{"formula": "tin substituting for gallium near the interface of amorphous Al₂O₃ on amorphous InGa₃Zn₂O₈", "case": "d_int = 0.7 Å (in a-InGa₃Zn₂O₈, from interface #1)", "xc": "HSE", "remark": "one site in one model; the glass itself may hold the carrier; includes a wider rearrangement of the stack; this method missed its lab check", "thermodynamic transition level ε(+1/-1) relative to the valence band maximum of amorphous InGa₃Zn₂O₈ [eV]": 2.81}
{"formula": "O vacancy near the amorphous HfO₂/amorphous InGa₃Zn₂O₈ interface", "case": "2.0 Å from interface 1 in a-HfO₂, coordinated by 3 Hf and 1 Zn", "xc": "HISS", "remark": "one site in one model; one charge is only metastable; includes a wider rearrangement of the stack; a charge may be bound only by the small cell; a lower structure may be missing; the same calculation in HSE06 missed its lab check", "thermodynamic transition level ε(+2/+1) relative to the valence band maximum of amorphous InGa₃Zn₂O₈ [eV]": 5.98}